First-principles data

## bare W(110) surface, tetrakis(dimethylamido)hafnium adsorbed on a full inhibitor layer of butylsilane (bound by SiH3(nBu) → SiC4H11* + ½ H2; 4.7 per nm²), 1.48 nm² supercell
r²SCAN+rVV10 results
remark: not checked against measurements
molecular adsorption energy (negative if bound): -0.62 eV

## bare TiN(100), bis(acetylacetonato)dioxomolybdenum adsorbed on a full inhibitor layer of butanethiol (bound by BuSH → C4H9S* + ½ H2; 5.6 per nm²), less one molecule per cell,, 1.78 nm² cell
optB88-vdW//r²SCAN+rVV10 results
remark: not checked against measurements; its electronic state is in doubt; the reference layer relaxed to a lower form
molecular adsorption energy (negative if bound): -0.86 eV

## bare amorphous HfO2, tetrakis(dimethylamido)hafnium adsorbed on a full inhibitor layer of butanethiol (bound by BuSH → C4H9S* + H*; 0.8 per nm²), 1.19 nm² cell
HSE06-D3(BJ)//r²SCAN+rVV10 results
remark: not checked against measurements; one patch of a glass that a learned potential made
molecular adsorption energy (negative if bound): -3.34 eV

## SiOCH model surface of methylated a-SiO2 (2.8 Si-CH3/nm², 1.4 OH/nm²), dimethylamine adsorbed on a full inhibitor layer of (dimethylamino)trimethylsilane (bound by SiMe3(NMe2) + H* → SiC3H9* + C2H7N; 0.7 per nm²), 1.45 nm² supercell
rev-vdW-DF2//r²SCAN+rVV10 results
remark: r2SCAN+rVV10 missed its lab check on layers' densities and losses; one patch of a glass that a learned potential made; the slab may have a lower form
molecular adsorption energy (negative if bound): -0.32 eV

## bare Ru(0001) surface, tetrakis(dimethylamido)hafnium adsorbed on a full inhibitor layer of CF3C2H4SH (bound by CF3C2H4SH → C3H4SF3* + ½ H2; 5.7 per nm²), 1.57 nm² supercell
optB88-vdW//r²SCAN+rVV10 results
remark: not checked against measurements
molecular adsorption energy (negative if bound): -0.73 eV

## bare Cu(111) surface, bis(ethylcyclopentadienyl)ruthenium adsorbed on a full inhibitor layer of 1,2-ethanedithiol (bound by ethanedithiol → C2H5S2* + ½ H2; 6.1 per nm²), less one molecule per cell,, 1.48 nm² supercell
rev-vdW-DF2//r²SCAN+rVV10 results
remark: not checked against measurements; the reference layer relaxed to a lower form
molecular adsorption energy (negative if bound): -0.75 eV